{"formula": "NaInO2", "sg": "I-42d", "xc": "hybrid DFT (HSE06)", "remark": "doubtful: it relaxed to a cell whose proportions differ from the given one's by over 8%; without LO-TO splitting", "ω_max(Γ) [cm⁻¹]": 644}
{"formula": "RhNiAl2", "sg": "Fm-3m", "xc": "SevenNet-l3i5 (machine-learned potential)", "remark": "without LO-TO splitting", "ω_max(Γ) [cm⁻¹]": 267}
{"formula": "cubic trilithium antimonide", "xc": "DFT (PBEsol)", "remark": "without LO-TO splitting", "ω_max(Γ) [cm⁻¹]": 343}
{"formula": "NbRh2", "sg": "P63/mmc", "xc": "SevenNet-0 (machine-learned potential)", "remark": "without LO-TO splitting", "ω_max(Γ) [cm⁻¹]": 165}
{"formula": "GaNbO4 (gallium orthoniobate)", "sg": "Cmcm", "xc": "r2SCAN+D3(BJ)", "remark": "without LO-TO splitting", "ω_max(Γ) [cm⁻¹]": 918}
{"formula": "CrAs2", "sg": "C2/m", "case": "+1.5% uniaxial strain along [001]", "xc": "DFT (PBEsol)", "remark": "without LO-TO splitting", "ω_max(Γ) [cm⁻¹]": 360}
{"formula": "ScTa2Al4", "sg": "I4/mmm", "xc": "hybrid DFT (HSE06)", "remark": "without LO-TO splitting", "ω_max(Γ) [cm⁻¹]": 422}
{"formula": "In3Ir2Ag", "sg": "P4/mmm", "xc": "DFT (r2SCAN)", "remark": "without LO-TO splitting", "ω_max(Γ) [cm⁻¹]": 184}
{"formula": "Ni3Sn", "sg": "P63/mmc", "case": "-0.8% biaxial strain in the (10-10) plane", "xc": "hybrid DFT (HSE06)", "remark": "without LO-TO splitting", "ω_max(Γ) [cm⁻¹]": 273}
{"formula": "CaPtIn5", "sg": "P4/mmm", "xc": "DFT (PBEsol)", "remark": "without LO-TO splitting", "ω_max(Γ) [cm⁻¹]": 197}
{"formula": "AgCdIrH6", "sg": "F-43m", "xc": "hybrid DFT (HSE06)", "remark": "without LO-TO splitting", "ω_max(Γ) [cm⁻¹]": 2135}
{"formula": "NaLa2CsTe4", "sg": "P2/m", "xc": "vdW-DF3-opt2", "remark": "without LO-TO splitting", "ω_max(Γ) [cm⁻¹]": 149}
{"formula": "Ba4N2FI", "sg": "R-3m", "case": "fixed Ba4N2FBr cell", "xc": "DFT (PBEsol)", "remark": "without LO-TO splitting", "ω_max(Γ) [cm⁻¹]": 419}
{"formula": "Ti2GeO", "sg": "R3m", "xc": "DFT (r2SCAN)", "remark": "without LO-TO splitting", "ω_max(Γ) [cm⁻¹]": 478}
{"formula": "Mg2ZnN2", "sg": "I4/mmm", "xc": "DFT (PBEsol)", "remark": "without LO-TO splitting", "ω_max(Γ) [cm⁻¹]": 722}
{"formula": "HfZnCuAl", "sg": "F-43m", "xc": "MACE-MPA-0 (machine-learned potential)", "remark": "without LO-TO splitting", "ω_max(Γ) [cm⁻¹]": 258}
{"formula": "Ca2MgN2", "sg": "C2/m", "case": "(001) biaxial strain, ε = -1%", "xc": "MACE-MPA-0 (machine-learned potential)", "remark": "without LO-TO splitting", "ω_max(Γ) [cm⁻¹]": 526}
{"formula": "SrAgF4", "sg": "I4/mcm", "xc": "DFT (r2SCAN)", "remark": "without LO-TO splitting", "ω_max(Γ) [cm⁻¹]": 431}
{"formula": "CaCu2In", "sg": "P4/mmm", "xc": "DFT (PBEsol)", "remark": "without LO-TO splitting", "ω_max(Γ) [cm⁻¹]": 230}
{"formula": "BiN2F5", "sg": "Immm", "case": "shear strain of +2.4% between the [010] and [100] directions", "xc": "PET-OMAD-S+D3(BJ) (machine-learned potential)", "remark": "without LO-TO splitting", "ω_max(Γ) [cm⁻¹]": 2378}
{"formula": "Na2CdSiS3Te", "sg": "Cm", "xc": "DFT (r2SCAN)", "remark": "without LO-TO splitting", "ω_max(Γ) [cm⁻¹]": 538}
{"formula": "Al5P4As", "sg": "I-4", "xc": "DFT (r2SCAN)", "remark": "without LO-TO splitting", "ω_max(Γ) [cm⁻¹]": 435}
{"formula": "V3Al", "sg": "P4/mmm", "case": "-2.4% biaxial strain parallel to (100), zero out-of-plane strain", "xc": "DFT (PBEsol)", "remark": "without LO-TO splitting", "ω_max(Γ) [cm⁻¹]": 361}
{"formula": "YScCTe", "sg": "P-6m2", "xc": "HISS", "remark": "without LO-TO splitting", "ω_max(Γ) [cm⁻¹]": 545}